crystal; space group; case; functional; remark; result
Sc₂O(112̄0) slab; #164; film thickness 6.4 Å; r²SCAN; -; mean density of states in a window of roughly ±0.2 eV centred on EF 0.955 states/eV per atom
YScCu₂Ga₂; #164; -; optB88-vdW; -; mean density of states in a window of roughly ±0.2 eV centred on EF 0.485 states/eV per atom
RuIr3; R-3m; (11-20) surface, 8.1 Å film; optB86b-vdW; -; mean density of states in a window of roughly ±0.2 eV centred on EF 1.282 states/eV per atom
HfNi6Ge6; P6/mmm; (10-11) surface, 3.8 Å film; r²SCAN; -; mean density of states in a window of roughly ±0.2 eV centred on EF 0.980 states/eV per atom
Y₅AuCu₄; #123; -; GGA-PBEsol; -; "mean density of states in a window of roughly ±0.2 eV centred on EF 0.607 states/eV per atom; GH 35.23 GPa; modulus of elasticity (Hill average) 92.23 GPa; elastic tensor component C11 121.9 GPa; elastic tensor component C12 58.01 GPa; elastic tensor component C13 60.98 GPa"
ScHfIr₂(100) slab; #139; film thickness 8.8 Å; r2SCAN+D3(BJ); doubtful; mean density of states in a window of roughly ±0.2 eV centred on EF 0.582 states/eV per atom
ordered InP₀.₅As₀.₅(110) slab; #123; film thickness 13.9 Å; HSE; -; mean density of states in a window of roughly ±0.2 eV centred on EF 0.511 states/eV per atom
Hf₆Fe₅Ni(001) slab; #71; film thickness 6.6 Å; mBEEF; -; "mean density of states in a window of roughly ±0.2 eV centred on EF 0.815 states/eV per atom; spin polarization P close to the Fermi level -39.26 %; maximum site-projected spin moment 1.745 μ_B"
ordered ScIn₀.₈Ga₀.₂; #123; -; GGA-PBEsol; -; "mean density of states in a window of roughly ±0.2 eV centred on EF 0.878 states/eV per atom; GH 42.34 GPa; modulus of elasticity (Hill average) 107.1 GPa; elastic tensor component C11 118.0 GPa; elastic tensor component C12 40.36 GPa; elastic tensor component C13 65.53 GPa"
Cu3ZnAl2; Imma; (001) surface, 12.5 Å film; vdW-DF2; -; mean density of states in a window of roughly ±0.2 eV centred on EF 0.275 states/eV per atom
TaVMoC2; R3m; (11-20) surface, 9.1 Å film; r2SCAN+SOC; -; mean density of states in a window of roughly ±0.2 eV centred on EF 0.619 states/eV per atom
AgCuSn; I4/mmm; (100) surface, 4.1 Å film; BEEF-vdW; doubtful: the cells may differ in a second way, such as a distortion that only some of them made, so their differences needn't come from the stated change; mean density of states in a window of roughly ±0.2 eV centred on EF 0.501 states/eV per atom
Sr₂Ag(010) slab; #12; film thickness 8.6 Å; HSE; -; mean density of states in a window of roughly ±0.2 eV centred on EF 0.699 states/eV per atom
Ni₂AlP(001) slab; #14; film thickness 7.8 Å; r2SCAN+rVV10; -; mean density of states in a window of roughly ±0.2 eV centred on EF 0.576 states/eV per atom
Nb₂CuC(112̄0) slab; #194; film thickness 7.8 Å; r²SCAN; -; mean density of states in a window of roughly ±0.2 eV centred on EF 0.673 states/eV per atom
Ta₂Se; #129; two-dimensional (2D) nanosheet, 3L; r2SCAN+D3(BJ); -; mean density of states in a window of roughly ±0.2 eV centred on EF 0.617 states/eV per atom